Computed values

formula & space group & method & energy of mixing from ZnSe and ZnS in the P63mc structure [meV/atom] \\
\hline
monoclinic ordered ZnSe$_{0.75}$S$_{0.25}$ & #8 & SevenNet-0 (machine-learned potential) & 8.480 \\